crystal; system; method; remark; result
B diffusion toward the bulk at the (111) face of Ni in its ferromagnetic state; 2.1 B atoms/nm², from its most stable site up to 2.15 Å deep to that 2.15 to 4.3 Å deep; RPBE + harmonic transition-state theory on rescaled rev-vdW-DF2 geometries and vibrations; not checked against measurements; "log10 k (k in s⁻¹) at 200 °C -4.5; log10 k (k in s⁻¹) at 300 °C -1.4; log10 k (k in s⁻¹) at 400 °C 0.8"
hydrogen diffusion toward the stepped Rh(211) surface from below; 1.4 H atoms/nm², from its most stable site up to 2.15 Å deep to that on the surface, no tunneling; r²SCAN+rVV10 + harmonic transition-state theory on rescaled rev-vdW-DF2 geometries and vibrations; "the same calculation in rev-vdW-DF2 missed its lab check; the slab may have a lower magnetic state"; "log10 k (k in s⁻¹) at 200 °C 11.6; log10 k (k in s⁻¹) at 300 °C 11.8; log10 k (k in s⁻¹) at 400 °C 12.0"
outward diffusion of N at the Al-terminated γ-TiAl(110) surface; indices of the four-atom cell, the most weakly bound atom of an adsorbed layer of 4.4 N atoms/nm² (3 per cell), with the others left on the surface, from its most stable site 2.15 to 5 Å deep to that up to 2.15 Å deep; rev-vdW-DF2 + harmonic transition-state theory; "not checked against measurements; the shallow and deep sites lie at nearly one depth"; "log10 k (k in s⁻¹) at 200 °C -9.9; log10 k (k in s⁻¹) at 300 °C -5.9; log10 k (k in s⁻¹) at 400 °C -3.1"
F diffusion from a deeper to a shallower site at Al/Rh-terminated RhAl(110); the most weakly bound atom of an adsorbed layer of 10.6 F atoms/nm² (8 per cell), with the others left on the surface, from its most stable site 2.15 to 4.3 Å deep to that on the surface; BEEF-vdW + harmonic transition-state theory on rescaled rev-vdW-DF2 geometries and vibrations; "not checked against measurements; the layer reconstructs the surface, and other reconstructions may be lower; metastable, as a structure with a displaced host atom lies over 1 eV lower"; "log10 k (k in s⁻¹) at 200 °C 10.1; log10 k (k in s⁻¹) at 300 °C 10.5; log10 k (k in s⁻¹) at 400 °C 10.8"
amorphous silicon oxycarbide with 9% C and no H (modelled as Si42C10O64); reaction Si-C + CH3OH → Si-OCH3 + H-C of one molecule with one Si-C bond, at one 1.93 Å bond picked as typical, with the attacked Si bonded to 2 O and 2 C, and the leaving C to 4 Si at angles of 109°, 113° and 117° to the bond; transition-state theory on r²SCAN+rVV10; "not checked against measurements; the glass is a bond-switching model; other bonds change too; may be several orders of magnitude too high; includes the molecule's move from another atom, where it may react more easily; no tunnelling or back reaction"; log10 rate coefficient (s⁻¹, molecule already at the bond, 25 °C) -53.6
WO₃ (amorphous); reaction W-O + H2S → W-SH + H-O of one molecule with one W-O bond, at one 1.7 Å bond picked for a low product, with the attacked W bonded to 4 O, and the leaving O to 1 W; transition-state theory on r²SCAN+rVV10; "not checked against measurements; a learned potential made the glass; other bonds change too; its cells are open ones, with large voids; may be several orders of magnitude too high; the search is unsure in glasses with a metal; the attacked bond doesn't fully break; no tunnelling or back reaction"; "log10 rate coefficient (s⁻¹, molecule already at the bond, 25 °C) 1.5; reaction rate per bond at 25 °C in equilibrium with a gas reservoir at 1 bar (log10 of the value in s⁻¹) -2.2"
P diffusion from a deeper to a shallower site at Si/Ti-terminated Ti₅Si₃(0001); 2.1 P atoms/nm², from its most stable site up to 2.15 Å deep to that on the surface; BEEF-vdW + harmonic transition-state theory on rescaled rev-vdW-DF2 geometries and vibrations; not checked against measurements; "log10 k (k in s⁻¹) at 200 °C -16.1; log10 k (k in s⁻¹) at 300 °C -11.0; log10 k (k in s⁻¹) at 400 °C -7.5"
inward fluorine diffusion at ZrSi₂(021) (Si-terminated); axes c < a < b, 1.6 F atoms/nm², from its most stable site up to 2.58 Å deep to that 2.58 to 5.16 Å deep; rev-vdW-DF2 + harmonic transition-state theory; "not checked against measurements; the saddle leads to a state with a displaced host atom"; "log10 k (k in s⁻¹) at 200 °C 4.0; log10 k (k in s⁻¹) at 300 °C 5.5; log10 k (k in s⁻¹) at 400 °C 6.6"
inward diffusion of B at the TiN(100) surface; 1.4 B atoms/nm², from its most stable site on the surface to that up to 2.15 Å deep; BEEF-vdW + harmonic transition-state theory on rescaled rev-vdW-DF2 geometries and vibrations; "not checked against measurements; magnetic, but relaxed without spin; the highest saddle may be that of a move along the surface; the saddle leads to a state with a displaced host atom"; "log10 k (k in s⁻¹) at 200 °C -13.4; log10 k (k in s⁻¹) at 300 °C -8.9; log10 k (k in s⁻¹) at 400 °C -5.8"
bulkward diffusion of B at tetragonal-phase MoSi₂(110) (Mo/Si termination); 1.9 B atoms/nm², from its most stable site up to 2.15 Å deep to that 2.15 to 4.3 Å deep; BEEF-vdW + harmonic transition-state theory on rescaled rev-vdW-DF2 geometries and vibrations; "not checked against measurements; metastable, as a structure with a displaced host atom lies lower; the saddle leads to a state with a displaced host atom"; "log10 k (k in s⁻¹) at 200 °C -7.2; log10 k (k in s⁻¹) at 300 °C -3.6; log10 k (k in s⁻¹) at 400 °C -1.2"
Si penetration into RuAl(110) (Al/Ru termination); 1.3 Si atoms/nm², from its most stable site on the surface to that 2.15 to 4.3 Å deep; RPBE + harmonic transition-state theory on rescaled rev-vdW-DF2 geometries and vibrations; "not checked against measurements; the saddle leads to a state with a displaced host atom"; "log10 k (k in s⁻¹) at 200 °C -37.8; log10 k (k in s⁻¹) at 300 °C -29.0; log10 k (k in s⁻¹) at 400 °C -22.9"
inward diffusion of O at the Al-terminated NiAl(100) surface; 1.5 O atoms/nm², from its most stable site up to 2.15 Å deep to that 2.15 to 4.3 Å deep; r²SCAN+rVV10 + harmonic transition-state theory on rescaled rev-vdW-DF2 geometries and vibrations; not checked against measurements; "log10 k (k in s⁻¹) at 200 °C 7.2; log10 k (k in s⁻¹) at 300 °C 8.2; log10 k (k in s⁻¹) at 400 °C 8.9"